orthorhombic Cr₂Te₂BrCl in Pmm2, 600 K by r2SCAN+rVV10 => median speed (heat carriers along the worst direction) 1.2 km/s, median lifetime (heat carriers along the worst direction) 35 ps
rhombohedral ScY₃S₆ in R3̄, 300 K by r2SCAN => lattice thermal conductivity (a) 5.4 W/(m K), lattice thermal conductivity (b) 5.4 W/(m K), lattice thermal conductivity (c) 4.5 W/(m K)